Calculated properties

monoclinic Ti3Po2O10 (space group C2/c) was studied in DFT (r2SCAN), where its density ρ equals 6.65 g/cm^3, its energy relative to competing phases equals 17 meV atom⁻¹ and its cohesive energy equals 5.53 eV/atom. MgRh2Sn4 (space group R-3m) was studied in DFT (PBEsol), where its shear modulus equals 32 GPa and its elastic modulus equals 84 GPa. Within Boltzmann equation in PET-MAD, on a structure that the potential relaxed and DFT didn't, GaGeP (space group Pmn21) (temperature: 300) is found to have an off-diagonal share of the lattice thermal conductivity at room temperature in an MLIP-based BTE calculation of 0.00 %, a τ_4ph⁻¹/τ_tot⁻¹ for heat-carrying phonons at room temperature (machine-learned potential, Boltzmann equation) of 9.0 %, a phonon mean free path at 50% cumulative lattice thermal conductivity at room temperature (BTE, machine-learning potential) of 351.3 nm, an aa component of the lattice thermal conductivity tensor at room temperature (phonon Boltzmann equation, ML interatomic potential) of 44.13 W m⁻¹ K⁻¹, a κ_ph,b (300 K, MLIP + BTE) of 30.08 W m⁻¹ K⁻¹ and a MLIP-based BTE lattice thermal conductivity along c at room temperature of 36.52 W m⁻¹ K⁻¹. Within DFT (r2SCAN), Ca4LaBiTa2O12 (space group P21) is found to have a density ρ of 6.49 g/cm^3 and an energy relative to competing phases of 12 meV atom⁻¹. orthorhombic CSe2 (carbon diselenide) (space group Cmce) was studied in rev-vdW-DF2, where its V/N equals 28 Å^3/atom. stannite Cu2HgSnTe4(001) was studied in DFT (r2SCAN), where its E_vac − E_VBM equals 4.8 eV. Within DFT (r2SCAN), tetragonal Sc6Ir12Ga2Al3Sn (space group P4/mmm) is found to have a shear modulus of 100 GPa and an elastic modulus of 259 GPa. tetragonal Zn4PtO5 (space group P42/mmc) was studied in DFT (r2SCAN), where its formation energy per atom equals -1.4 eV/atom. Within r2SCAN+rVV10, triclinic TmCuZnS3 (space group P-1) is found to have a lattice contribution to the thermal conductivity along a at room temperature (Boltzmann transport, r2SCAN functional) of 1.37 W m⁻¹ K⁻¹, a κ_ph(300 K) parallel to b from the Peierls–Boltzmann equation at the r²SCAN level of 1.47 W m⁻¹ K⁻¹, a phonon thermal conductivity along the c axis at room temperature from r2SCAN Boltzmann transport calculations of 1.49 W m⁻¹ K⁻¹, a phonon MFP at 50% of cumulative κ_L at room temperature from the Boltzmann transport equation with r2SCAN of 32.8 nm, an average lattice thermal conductivity κ_L at room temperature without isotope scattering (Boltzmann transport equation, r2SCAN) of 1.48 W m⁻¹ K⁻¹ and a 4-phonon to total scattering rate ratio for heat-carrying modes (phonon BTE, r2SCAN, 300 K) of 17.6 %. monoclinic As2TeSe2 (space group C2/m) was studied in a photodiode's simulation (drift-diffusion, with HSE06's gap and carriers and r2SCAN+rVV10's spectrum), where its photodiode cut-off frequency equals 6.65 GHz, its efficiency-bandwidth product equals 5.98 GHz, its photocurrent density at saturation equals 2658.1 A/cm² and its photodiode quantum efficiency (QE) at 980 nm equals 90 %. triclinic Y2Hf3O9 (space group P-1) was studied in DFT (r2SCAN), where its V/N equals 12 Å^3/atom. GaVO4 (space group Cc) was studied in DFT (r2SCAN), where its total magnetic moment per atom equals 0.0 Bohr magnetons per atom. Within DD-r2SCANH with spin-orbit coupling, monoclinic Ba(IO3)2 (barium iodate) (space group C2) is found to have a DD-r2SCANH minimum direct gap minus fundamental gap of 0.19 eV. monoclinic Zn2AuInSn2Te8 (space group C2/m) was studied in hybrid DFT (HSE06), where its calculated bandgap energy equals 0.0 eV. tetragonal Ta3Tc(103) (space group P4/nmm) was studied in DFT (r2SCAN), where its surface energy per unit area equals 3.0 J m⁻². Within DFT (r2SCAN), colquiriite-type lithium strontium aluminum fluoride is found to have a clamped-ion permittivity ε_∞ computed with the r2SCAN functional of 1.97. NaW2SbO8 (space group P1) was studied in hybrid DFT (HSE06), where its calculated bandgap energy equals 3.9 eV. Within r2SCANh, Cs2Lu4Ga4Hf4O21 (space group P3) is found to have a V/N of 16 Å^3/atom. Within r2SCAN+rVV10, orthorhombic TiSBr (space group Pmmn) is found to have a compression modulus of 30 GPa. Within r2SCAN, at 300 K with vibrations, tetragonal BeGaBO4 (space group I-4) is found to have a vibrationally corrected r²SCAN volume at room temperature of 8.85 Å^3/atom. Within r2SCANh, of the electrons alone, at long wavelengths, orthorhombic Ga2Se5 (space group P21212) is found to have a birefringence of 0.215 and a refr. index of 2.633. Within r2SCAN+D4, stibioclaudetite (SbAsO3) (space group P21/c) (remark: without LO-TO splitting) is found to have a maximum zone-center phonon frequency (no LO-TO splitting) of 810 cm-1. tetragonal TlNi4O8(121) (space group I4/m) was studied in DFT (r2SCAN), where its surface energy per unit area equals 1.1 J m⁻². cubic Ni(BrO3)2 (nickel(II) bromate) (space group Pa-3) was studied in r2SCAN+U, where its V/N equals 15 Å^3/atom.